DFT results

PBEsol predicts that TiGeSiO6 (P2) (-2.4% uniaxial strain along [001]) has an orientationally averaged effective hole mass (harmonic average) of 2.380 m0, an energy difference ΔE with respect to the unstrained lattice of 2.296 meV atom⁻¹ and a uniaxial stress (tension positive) of -1.708 GPa.